r²SCAN+D3(BJ)-ATM gives a Hf substitutional on In (Hf<sub>In</sub>) in 3R-AgInO<sub>2</sub> (site fraction 1/7) a substitutional energy of -4.53 eV. r²SCAN gives a Fe substitutional on Co (Fe<sub>Co</sub>) in Ti<sub>2</sub>MnRh<sub>2</sub>CoAl<sub>2</sub> [P-4m2] (site fraction 1/4) a unit-cell parameter a of 4.200 Å, a c of 5.946 Å, an average distance from the dopant site to its 8 nearest neighbors of 2.576 Å and a relative change in volume per atom of 0.025 %. PBEsol gives a thin (100)-oriented layer of Ti<sub>7</sub>Nb<sub>3</sub> (roughly 13 angstroms thick, using the ordered phase's crystallographic axes, outermost titanium atoms replaced by tantalum) a mean distance to the closest neighbouring atom of 2.657 Å, a thickness between the outermost atoms of 11.52 Å and a d<sub>NN</sub> between a substituted site and the rest of the film of 2.517 Å. r²SCAN predicts that IrRh<sub>2</sub>Ni<sub>2</sub>Al<sub>5</sub> [R3m] has a unit-cell parameter a of 4.159 Å and a c of 25.56 Å. vdW-DF2 gives Sc<sub>2</sub>AsPS<sub>8</sub> [P1] a formation enthalpy of -0.96 eV per atom. HSE06 predicts that the (001) surface of Ni2SeTe2 [P-1] (9.9 Å film) has a workfunction of 4.86 eV. PBEsol predicts that the (11-20) surface of In3Se [R-3m] (9.8 Å film) has a mean distance to the closest neighbouring atom of 2.874 Å, a slab thickness between the outermost nuclei of 7.920 Å and a shortest interatomic contact of 2.765 Å. HSE06 gives a neutral Li interstitial (Li<sub>i</sub>) in NaIrS<sub>2</sub> [P-3m1] (36-atom host supercell, chemical potentials taken from the elemental phases) (remark: doubtful: it includes the strain energy of another functional's geometry) a formation energy E<sub>f</sub> of 1.15 eV. HSE06 gives SrAu<sub>4</sub>ZnIn [I-4m2] (remark: doubtful: it includes the strain energy of another functional's geometry) a formation enthalpy of -0.45 eV per atom. PBEsol gives HfNb<sub>11</sub> [Cmmm] a bulk modulus B<sub>0</sub> of 171 GPa. PBEsol gives a sheet of Mg2Al2S2Se3 a CBM depth below vacuum of 3.24 eV. AM05 predicts that the (101) surface of scheelite-type LuVO4 [I41/a] (9.0 Å film) has an ionization potential of 5.95 eV. r²SCAN predicts that a neutral Sn-on-Se antisite (next to 3 Pb and 3 Sn) in Pb2SnS2Se [P1] (36-atom cell, from the pure elements) has a formation energy E<sub>f</sub> of 2.12 eV. PBEsol gives NpBr<sub>3</sub> [P6<sub>3</sub>/m] a largest local magnetic moment (spin contribution) of 3.779 Bohr magnetons. N12-SX predicts that the (010) surface plane of ordered Hg<sub>0.4</sub>Zn<sub>0.6</sub>Se<sub>0.6</sub>Te<sub>0.4</sub> [Cm] (4.2 Å slab) has an ionization potential of 5.75 eV. r²SCAN predicts that SrIn<sub>6</sub>Ga<sub>2</sub> [P4/mmm] has an electronic density of states near the Fermi level (within about 0.4 eV) of 0.410 states/eV per atom.